DFT results

[DFT (PBEsol)] WVC2 [#187]: bare c-axis plasma frequency ωp,c = 7.589 eV, direction-averaged ρλ = 8.264 10⁻¹⁶ Ω m², resistivity–mean free path product in the basal plane = 14.11 10⁻¹⁶ Ω m², ρλ product along [001] = 4.520 10⁻¹⁶ Ω m², Poisson's ratio (Hill) = 0.342, longitudinal acoustic velocity (polycrystalline average) = 6.661 km/s
[PET-MAD-S 1.6 (machine-learned potential)] HfZrTi2N4 [#119]: compression modulus = 235 GPa
[HSE06@PBE] CaMg2Bi2 [#164]: computed VBM–CBM gap = 1.17 eV
[SevenNet-0 (machine-learned potential)] Ti2AlC MAX phase, at a pressure of 15 GPa: V/N = 12.7 Å³ per atom